First-principles data

bare (110)-oriented niobium surface, ordered monolayer of the thiol C18H38S (R-SH → RS* + ½ H2, R = octadecyl), 5.21 molecules/nm², 2 per cell
functional: rev-vdW-DF2
number of gauche torsions along the tails, N<sub>g</sub>: 0 per cell
mean number of surface anchoring bonds: 4 per molecule
mean S_ads–Nb_surf bond length: 2.66 Å

bare wurtzite ZnO(10-10), ordered monolayer of the alcohol C4H10O (R-OH → RO* + H*, R = butyl, H* on a surface anion), 4.47 molecules per nm², 3 per cell
functional: rev-vdW-DF2
remark: protons moved, so the layer isn't quite the equation's product
number of gauche torsions along the tails, N<sub>g</sub>: 0 per cell
mean number of surface anchoring bonds: 1 per molecule
mean O_ads–Zn_surf bond length: 2.00 Å

pristine RuAl(110), ordered monolayer of the thiol C4H10S (R-SH → RS* + ½ H2, R = butyl), 3.99 molecules/nm², 1 per cell
functional: rev-vdW-DF2
remark: r2SCAN+rVV10's magnetism here may be an artefact
number of gauche torsions along the tails, N<sub>g</sub>: 0 per cell
mean number of surface anchoring bonds: 2 per molecule
mean S_ads–Ru_surf bond length: 2.34 Å

clean hexagonal La<sub>2</sub>O<sub>3</sub>(0001), ordered monolayer of the amine C8H19N (R-NH2 → RNH2*, R = octyl), 4.99 molecules/nm², 2 per cell
functional: rev-vdW-DF2
number of gauche torsions along the tails, N<sub>g</sub>: 0 per cell
mean number of surface anchoring bonds: 1 per molecule
mean N_ads–La_surf bond length: 2.87 Å

bare (111)-oriented platinum surface, ordered monolayer of the phosphonic acid C12H24F3O3P (R-PO(OH)2 → RPO3H* + ½ H2, R = 12,12,12-trifluorododecyl), 4.28 molecules/nm², 2 per cell
functional: rev-vdW-DF2
number of gauche torsions along the tails, N<sub>g</sub>: 0 per cell
mean number of surface anchoring bonds: 2 per molecule
mean O_ads–Pt_surf bond length: 2.17 Å

bare monoclinic ZrO2(001), ordered monolayer of the sulfonic acid C10H5F17O3S (R-SO3H → RSO3* + H*, R = 1H,1H,2H,2H-perfluorodecyl, H* on a surface anion), 1.86 molecules per nm², 1 per cell
functional: rev-vdW-DF2
remark: includes a rearrangement of the surface
number of gauche torsions along the tails, N<sub>g</sub>: 0 per cell
mean number of surface anchoring bonds: 2 per molecule
mean O_ads–Zr_surf bond length: 2.25 Å

bare rutile GeO2(110), ordered monolayer of the thiol C4H10S (R-SH → RS* + H*, R = butyl, H* on a surface anion), 4.2 molecules per nm², 3 per cell
functional: rev-vdW-DF2
remark: sensitive to the slab's thickness; not every molecule is bonded to the surface; protons moved, so the layer isn't quite the equation's product
number of gauche torsions along the tails, N<sub>g</sub>: 0 per cell
mean number of surface anchoring bonds: 0.67 per molecule
mean S_ads–Ge_surf bond length: 2.29 Å

4H-SiC(0001), with one OH on each top Si atom, ordered monolayer of the silanetriol C11H24O3Si (O-H* + R-Si(OH)3 → O-Si(OH)2R* + H2O, R = undec-10-enyl), 4.07 molecules per nm², 1 per cell
functional: rev-vdW-DF2
remark: on the hexagonally stacked one of this polytype's two terraces; the silanes aren't cross-linked
number of gauche torsions along the tails, N<sub>g</sub>: 0 per cell
mean number of surface anchoring bonds: 1 per molecule
adsorbate–substrate bond distance r(Si–O): 1.66 Å

pristine GaN(10-10), ordered monolayer of the carboxylic acid C7H5F9O2 (R-COOH → RCOO* + H*, R = 1H,1H,2H,2H-perfluorohexyl, H* on a surface anion), 2.03 molecules/nm², 1 per cell
functional: rev-vdW-DF2
number of gauche torsions along the tails, N<sub>g</sub>: 0 per cell
mean number of surface anchoring bonds: 2 per molecule
mean O_ads–Ga_surf bond length: 2.00 Å

pristine TiN(100), ordered monolayer of the alcohol C18H38O (R-OH → RO* + ½ H2, R = octadecyl), 4.48 molecules/nm², 2 per cell
functional: rev-vdW-DF2
number of gauche torsions along the tails, N<sub>g</sub>: 0 per cell
mean number of surface anchoring bonds: 1 per molecule
mean O_ads–Ti_surf bond length: 1.83 Å

pristine NiAl(110), ordered monolayer of the phosphonic acid C8H19O3P (R-PO(OH)2 → RPO3* + H2, R = octyl), 3.46 molecules/nm², 2 per cell
functional: rev-vdW-DF2
remark: the molecules pull a cation off the surface, and may etch it
number of gauche torsions along the tails, N<sub>g</sub>: 0 per cell
mean number of surface anchoring bonds: 4 per molecule
mean O_ads–Al_surf bond length: 1.89 Å
adsorbate–substrate bond distance r(O–Ni): 2.28 Å

bare (110)-oriented tantalum surface, ordered monolayer of the amine C8H19N (R-NH2 → RNH2*, R = octyl), 4.35 molecules/nm², 1 per cell
functional: rev-vdW-DF2
number of gauche torsions along the tails, N<sub>g</sub>: 0 per cell
mean number of surface anchoring bonds: 1 per molecule
adsorbate–substrate bond distance r(N–Ta): 2.34 Å

bare Mo(110), ordered monolayer of the phosphonic acid C11H26NO3P (R-PO(OH)2 → RPO3H* + ½ H2, R = 11-aminoundecyl), 3.58 molecules per nm², 1 per cell
functional: rev-vdW-DF2
number of gauche torsions along the tails, N<sub>g</sub>: 0 per cell
mean number of surface anchoring bonds: 3 per molecule
mean O_ads–Mo_surf bond length: 2.23 Å

bare (111)-oriented silver surface, ordered monolayer of the amine C18H39N (R-NH2 → RNH2*, R = octadecyl), 4.63 molecules/nm², 1 per cell
functional: rev-vdW-DF2
number of gauche torsions along the tails, N<sub>g</sub>: 0 per cell
mean number of surface anchoring bonds: 1 per molecule
adsorbate–substrate bond distance r(N–Ag): 2.51 Å

bare Au(111), ordered monolayer of the thiol C11H22S (R-SH → RS* + ½ H2, R = undec-10-enyl), 4.58 molecules per nm², 1 per cell
functional: rev-vdW-DF2
remark: without the metal adatoms that real thiolates bind; without the herringbone reconstruction
number of gauche torsions along the tails, N<sub>g</sub>: 0 per cell
mean number of surface anchoring bonds: 2 per molecule
mean S_ads–Au_surf bond length: 2.49 Å

bare (0001)-oriented rhenium surface, ordered monolayer of the thiol C18H38S (R-SH → RS* + ½ H2, R = octadecyl), 4.36 molecules/nm², 2 per cell
functional: rev-vdW-DF2
number of gauche torsions along the tails, N<sub>g</sub>: 0 per cell
mean number of surface anchoring bonds: 3 per molecule
mean S_ads–Re_surf bond length: 2.53 Å

bare (110)-oriented tungsten surface, ordered monolayer of the thiol C18H38S (R-SH → RS* + ½ H2, R = octadecyl), 3.54 molecules/nm², 1 per cell
functional: rev-vdW-DF2
number of gauche torsions along the tails, N<sub>g</sub>: 0 per cell
mean number of surface anchoring bonds: 4 per molecule
mean S_ads–W_surf bond length: 2.63 Å

bare rutile SnO<sub>2</sub>(110), ordered monolayer of the phosphonic acid C12H27O3P (R-PO(OH)2 → RPO3H* + H*, R = dodecyl, H* on a surface anion), 4.66 molecules/nm², 2 per cell
functional: rev-vdW-DF2
remark: sensitive to the slab's thickness; not every molecule is bonded to the surface
number of gauche torsions along the tails, N<sub>g</sub>: 0 per cell
mean number of surface anchoring bonds: 1 per molecule
mean O_ads–Sn_surf bond length: 2.12 Å

bare Al(111), ordered monolayer of the carboxylic acid C12H24O2 (R-COOH → RCOO* + ½ H2, R = undecyl), 4.84 molecules per nm², 1 per cell
functional: rev-vdW-DF2
number of gauche torsions along the tails, N<sub>g</sub>: 0 per cell
mean number of surface anchoring bonds: 2 per molecule
mean O_ads–Al_surf bond length: 1.92 Å

uncoated beta-Ga<sub>2</sub>O<sub>3</sub>(010), ordered monolayer of the alcohol C18H38O (R-OH → RO* + H*, R = octadecyl, H* on a surface anion), 2.91 molecules/nm², 2 per cell
functional: rev-vdW-DF2
number of gauche torsions along the tails, N<sub>g</sub>: 0 per cell
mean number of surface anchoring bonds: 1.5 per molecule
mean O_ads–Ga_surf bond length: 1.94 Å

bare tetragonal SrTiO3(001), TiO2-ended, ordered monolayer of the phosphonic acid C10H6F17O3P (R-PO(OH)2 → RPO3H* + H*, R = 1H,1H,2H,2H-perfluorodecyl, H* on a surface anion), 3.3 molecules/nm², 1 per cell
functional: rev-vdW-DF2
number of gauche torsions along the tails, N<sub>g</sub>: 0 per cell
mean number of surface anchoring bonds: 2 per molecule
mean O_ads–Ti_surf bond length: 2.00 Å